DFT results

r²SCAN predicts that Ti5Pt3O [P63/mcm] has a real part of the dielectric function at 633 nm of -0.42 and an imaginary part of the relative permittivity at 633 nm of 25. r²SCAN gives LaRhGe [P21/c] a germanium electric field gradient (V_zz) of 3.20 ×10²¹ V/m², an electric field gradient asymmetry η at the germanium nucleus of 0.60, an absolute value of the nuclear quadrupole coupling constant of germanium of 15.1 MHz and a frequency of the uppermost Ge NQR line of 2.45 MHz. r2SCAN+U gives SrTi4O8 [C2/m] an energy above the convex hull of 89 meV/atom and a ρ_calc of 3.64 g cm⁻³. r²SCAN gives β-lithium metatitanate [C2/c] a VB1–VB2 splitting of 0.00 eV.